Computed values

* U2O2Te [I4/mmm]: vdW-DF2 net spin moment 1.19 μB per atom
* Pd2NiTe4 [C2/m]: PBEsol ΔE_f -0.32 eV/atom
* PbCd2SeTe2 (010) surface [Cm], thickness t = 11.3 Å: HSE06 mean nearest-neighbour distance 2.759 angstrom, separation of the film's two opposite outermost atomic planes 9.618 angstrom, minimum interatomic distance 2.592 angstrom
* InAl4P4Sb [R3m], P_In^×, 40-atom cell, chemical potentials of the pure elements: PBEsol E_f 1.73 eV
* NbSe2 [P63/mmc], Al substituting for Nb (site 1 of 2), 1 in 12: HSE06+D3(BJ) DOS within ~0.4 eV of E_F 0.460 states/eV per atom
* SbN2Te2 [P-1], V_Sb^×, 35-atom cell, chemical potentials of the pure elements: r2SCAN (remark: doubtful: it includes the strain energy of another functional's geometry) E_f 0.37 eV
* CdZnO2 [Cm], In_Cd (site 4 of 4), substituted fraction x = 1/8: PBEsol cell parameter a 22.83 angstrom, length of lattice vector b 3.387 angstrom, lattice parameter c 5.931 angstrom, avg. dopant–NN distance (4 neighbors) 2.088 angstrom, change in average atomic volume 0.431 %
* Ti3VSi8 [C2]: r2SCAN cell parameter a 3.496 angstrom, length of lattice vector b 13.33 angstrom, lattice parameter c 7.111 angstrom
* Y4AgZn [P4/mmm]: PBEsol DOS within ~0.4 eV of E_F 1.237 states/eV per atom
* TaW2Mo4 [I4mm]: r2SCAN DOS within ~0.2 eV of E_F 0.358 states/eV per atom
* CrIr5 (110) surface [P4/mmm], thickness t = 7.6 Å: PBEsol DOS within ~0.2 eV of E_F 1.266 states/eV per atom, spin polarization ratio near the Fermi energy 7.55 %, largest local spin magnetic moment μ_spin 1.726 μ_B
* Rh4Al (110) surface [I4/m], thickness t = 8.4 Å: HSE06 theoretical band gap E_g 0.00 eV
* L12 MnNi3 [Pm-3m], Mo substituting for Ni, 16.7% Mo: vdW-DF-cx (remark: doubtful: the average over energy may be far from the value at the Fermi level itself, and can even change the other way) DOS within ~0.4 eV of E_F 1.007 states/eV per atom, spin polarization ratio near the Fermi energy -8.13 %
* Sc7NiI12 [R-3]: HISS (remark: doubtful) theoretical largest gap near E_F 1.595 eV
* NbAu4 [I4/m]: PET-OMat-S (machine-learned potential) cell volume per atom 17.8 Å³/atom
* PbBiAsO5 [P-1]: PBEsol transverse acoustic velocity v_T in polycrystalline form 1.708 km/s, Debye temperature Θ_D from the average sound velocity 223.5 K
* TiMo3S7Se [Pm]: r2SCAN+D3(BJ) DOS within ~0.4 eV of E_F 0.297 states/eV per atom
* Al5P2As3 [C2]: r2SCAN+D4 cell volume per atom 21.7 Å³/atom
* In3As2P [Cmc21]: PET-OMat-S+D3(BJ) (machine-learned potential) longitudinal wave speed c_L in a polycrystal 4.159 km/s, transverse acoustic velocity v_T in polycrystalline form 2.255 km/s, Debye temperature Θ_D from the average sound velocity 248.1 K
* Sn2NiF6 [P-3]: PBEsol cell volume per atom 13.9 Å³/atom
* CuMnBiSe3 [P2_1/m]: r2SCAN (remark: not the ground state) cell volume per atom 22.7 Å³/atom
* La2Sc4As2S [Cm]: PBEsol cell volume per atom 23.1 Å³/atom
* In2AlGaSe4 [P1]: HSE12s harmonic mean of the directional hole effective masses 0.286 m_0
* BaSr2Au6, (10-10)-oriented film, thickness ≈ 7 Å, indexed as {11-20} in the underlying hexagonal cell, Ag substituted for the outermost Au: HSE06 work function φ 3.30 eV